First-principles data

(110)-oriented orthorhombic ordered Ba0.5Sr0.5Al surface [Cmcm], 8.8 Å thick by PBEsol → work function 2.8 eV
(100)-oriented tetragonal BaMg2AgSi surface [I4mm], 9.1 Å thick by r2SCAN → work function 3.0 eV
(110)-oriented tetragonal PtCu4 surface [I4/mmm], 7.7 Å thick by r2SCAN+SOC → work function 4.9 eV
(10-11)-oriented hexagonal LiCo6Ge6 surface [P6/mmm], 11.2 Å thick by HSE06 → work function 4.9 eV
CaMg2Zn9 [C2/m], (100) surface, 4.2 Å film by HSEsol → work function 4.0 eV
(11-20)-oriented rhombohedral Co5Cu2 surface [R-3m], 6.2 Å thick by r2SCAN → work function 4.5 eV
MgB2, (10-11) surface slab, thickness ~11 Å, Al replacing the outermost Mg atoms by MS1 → work function 4.3 eV
(101)-oriented tetragonal BaLa2O2 surface [I4/mmm], 12.2 Å thick by HSE06 (remark: doubtful: this k-mesh is coarse for a metal) → work function 2.2 eV
(100)-oriented tetragonal Pt4Ni5 surface [I4/mmm], 15.6 Å thick by r2SCAN → work function 4.8 eV
(010)-oriented orthorhombic HfMoN2 surface [Pnma], 6.0 Å thick by rev-vdW-DF2 → work function 4.0 eV
(100)-oriented tetragonal Ag8Al surface [I4/mmm], 8.5 Å thick by HSE06 → work function 4.1 eV
YIr2P2 [P4/nmm], (100) surface, 8.2 Å film by r2SCAN → work function 4.2 eV
(10-10)-oriented hexagonal Y6MnSn2 surface [P-62m], 14.0 Å thick by HISS → work function 3.1 eV
(100)-oriented tetragonal HfFe4Ge2 surface [P42/mnm], 6.9 Å thick by r2SCAN+rVV10 → work function 4.6 eV
(110)-oriented tetragonal V2NiCu surface [P4/mmm], 3.5 Å thick by LDA → work function 4.5 eV
Ir2CoAl [P3m1], (11-20) surface, 8.1 Å film by mBEEF (remark: doubtful) → work function 4.7 eV
(100)-oriented tetragonal InSnBi surface [I4mm], 9.0 Å thick by PBEsol → work function 4.0 eV
(001)-oriented tetragonal CaNi4Sn6 surface [I-42m], 14.0 Å thick by HSE06 → work function 4.4 eV
(110)-oriented tetragonal WCo3Al2 surface [P4/mmm], 3.9 Å thick by PBEsol → work function 4.7 eV
(11-20)-oriented rhombohedral La3Pd2Ag surface [R-3c], 3.8 Å thick by PBEsol (remark: doubtful: the cell's symmetry or starting geometry may have kept it from a lower structure) → work function 2.7 eV
CaMg2Cu4, (100) surface slab, film thickness ~8 Å, plane indexed on the ordered lattice, Ni replacing the outermost Cu atoms by HSE06 → work function 3.8 eV
LaNiCuSi2, (100) surface slab, thickness ≈ 8 Å, indices referred to the ordered cell by SOGGA → work function 3.9 eV
(110)-oriented NaCl-type ScSe surface, 3.8 Å thick by LDA → work function 3.4 eV
(100)-oriented orthorhombic Ni2AuGa surface [Pmma], 8.9 Å thick by HSEsol → work function 4.3 eV
(101)-oriented tetragonal Ni2AuSn surface [I4/mmm], 13.2 Å thick by vdW-DF3-opt1 → work function 4.9 eV
LiSnS2 [R-3m], (10-10) surface, 5.4 Å film by r2SCAN (remark: doubtful) → work function 4.9 eV
Zr2TiCu, (110) surface slab, ~11 Å thick by LDA → work function 4.1 eV
(100)-oriented tetragonal GaAl2BN4 surface [I-4], 6.3 Å thick by mTASK (remark: doubtful: a missing or small moment may come from starting with too little spin, or none) → work function 5.6 eV
(11-20)-oriented trigonal HfZrC surface [P3m1], 4.9 Å thick by r2SCAN → work function 3.2 eV
(110)-oriented orthorhombic Rh2Sn surface [Pnma], 6.7 Å thick by r2SCAN → work function 4.5 eV
(100)-oriented orthorhombic AgAl3 surface [Pmmn], 7.3 Å thick by PBEsol → work function 4.1 eV
(100)-oriented orthorhombic MoCoNi2Si5 surface [Imm2], 5.7 Å thick by HSE06 → work function 4.7 eV